Simulation summary

* amorphous Al2O3 with 7.2 OH per nm², reaction OH* + aniline → NHPh* + H2O, 1.11 nm² cell: HSE06-D3(BJ)//r2SCAN+rVV10 (remark: r2SCAN+rVV10 missed its lab check on barriers; one patch of a glass that a learned potential made; the slab has a lower form) ETS − EIS, with the adsorbed state as initial state (IS) 1.60 eV, apparent barrier (transition state vs. separated reactants) 0.09 eV
* bond-cleaving attack of water, assisted by ethylenediamine (en), on the Si–N bond of the Si3N4 cluster model SiF3-NHSiH3 in the aqueous phase, 3 additional explicit water molecules, 1 M etchant, associative mechanism: ωB97M-V/C-PCM//B3LYP-D4 (remark: this method missed its lab check; the change with temperature is unreliable; another path, with a much lower barrier, may be taken instead; ωB97M-V's Si-N barriers are far below those from measured etch rates) log₁₀(k_TST/s⁻¹) per bond (80 °C, [etchant] = 1 M) 6.4
* interstitial F in amorphous InGaZnO4 of low density (5.53 g/cm³), at a site where it rests at charge -1 as a fluoride ion, with F bonded to Ga at 2.01 Å, In at 2.26 Å, Fermi level at the conduction band minimum, against ½F2: DD-PBE0 (remark: a learned potential made the glass; not checked against measurements; one site in one model) energy of formation for charge state -1 -3.83 eV
* amorphous phase of In-Ga-Zn-O with 5:1:3 cation stoichiometry, In atom (bonded to 6 O; to 5 O without the defect; 3.87 Å from the defect) at an O vacancy (charge 0; the missing O was bonded to 1 Ga and 2 Zn; nearest metals Ga at 1.6 Å, Zn at 1.7 Å, Zn at 1.8 Å, In at 3.0 Å and Ga at 3.4 Å): r²SCAN (remark: such values missed their lab check, which had only other elements; a learned potential made the glass) ¹¹⁵In quadrupolar coupling constant C_Q -174 MHz, electric field gradient asymmetry parameter 0.86